First-principles data

Calculations on a polar o-phase (Pca21) HfO2 (101) film with 8 layers of metal ions and vacuum on both sides (polarization axis c, -3% applied biaxial strain, adsorbate-free, faces identified by their as-cleaved polarity) with one-shot HSE06 on r2SCAN+rVV10 orbitals and geometries (remark: not checked against measurements; the film left that phase as it relaxed, and what it became depends on the search) yield a surface excess energy per unit area, averaged over both sides and referenced to the equally strained crystal of 1.654 J/m2 and a ΔE vs. unstrained bulk m-phase (P21/c) of 601.8 meV per cation.
Calculations on O interstitial in 3:1:2 (In:Ga:Zn) amorphous In-Ga-Zn oxide (site whose q = 0 optimized structure is a peroxide, cation distances 2.12 and 2.20 Å (both In) for one O, 2.03 Å (Zn), 2.19 Å (In) and 2.27 Å (In) for the other) with HSE06 (relaxed in HSE06) (remark: a learned potential made the glass; not checked against measurements, and a related check on crystals missed; one site in one model) yield an effective electron–electron correlation energy U of -0.15 eV.
With GGA-PBEsol, we obtain for ZrO2 (polar orthorhombic, Pca2_1) co-doped with Al on 3.12% and Sc on 3.12% of cation sites, with charge-compensating vacancies on 1.56% of the O sublattice (fully relaxed, one Zr30AlScO63 special quasirandom structure (SQS), single-domain, x_1 along the long axis and x_3 along P, with P referenced to fluorite) (remark: not checked against measurements) an elastic tensor component C11 of 331 GPa, an elastic tensor component C22 of 367 GPa, an elastic tensor component C33 of 364 GPa, an elastic tensor component C23 of 124 GPa, an elastic tensor component C13 of 102 GPa and an elastic tensor component C12 of 135 GPa.
Calculations on wurtzite-type GaN with calcium substituted on 33.3% and niobium on 16.7% of the cation sites (fully relaxed, single Ga24Ca16Nb8N48 SQS, single domain) with r2SCAN+rVV10 (remark: not checked against measurements) yield an e31 of -0.26 C m⁻², an e15 of -0.29 C m⁻² and an e31,f piezoelectric coefficient of a substrate-clamped film of -1.07 C m⁻².
Calculations on an N atom (in C12H29HfN3; bonded to 2 C and Hf; N-C 1.38 to 1.46 Å, N-Hf 2.10 Å) of the adsorbed product of the step O-Hf(NEt2)3* + H → O-Hf(NEt2)2(NEtCHMe)* + H2 (earlier: Hf(NEt2)4 binds at O-H and loses NEt2 as HNEt2) on α-cristobalite SiO2(101) with 4.9 Q³ silanols/nm² (at a coverage of 0.61/nm²) with r2SCAN ΔSCF on r2SCAN+rVV10 geometries (remark: its lab check passed, but had no case like this; the product may have lower forms) yield an E_B(N 1s) (adsorbate-free surface E_vac = 0, calibrated to one experimental line) of 403.28 eV.
Calculations on oxygen vacancy in amorphous mixed In–Zn oxide, metal ratio In:Zn = 1:2 with HISS (remark: a learned potential made the glass; not checked against measurements) yield a sample-to-sample standard deviation of the long-range migration barrier out of the deepest site, charge state +2 of 0.18 eV.
With HSE, we obtain for oxygen vacancy near the a-HfO2/a-InGaZnO4 interface (5.7 Å into the amorphous HfO2 from interface 1, total charge +2, reaction: H in the O vacancy + H on a nearby anion → the vacancy + H2) (remark: one path at one site in one model; the reactants have a lower arrangement; not checked against measurements) a forward activation energy of 0.49 eV.
Calculations on the reaction Ti(N(CH3)2)2Cl2(g) + Al(CH3)3(g) + 3/2 H2(g) → TiAl(s) + 2 CH3NCH2(g) + 3 CH4(g) + 2 HCl(g) with RPBE//rev-vdW-DF2 (remark: this method missed its lab check, putting depositions too far uphill) yield a ZPE-uncorrected reaction energy (electronic energies only) of 2.69 eV, a thermodynamic driving force as ΔG of reaction at 200 °C, each gas at 1 bar of 0.62 eV, a thermodynamic driving force as ΔG of reaction at 300 °C, each gas at 1 bar of 0.21 eV and a thermodynamic driving force as ΔG of reaction at 400 °C, each gas at 1 bar of -0.19 eV.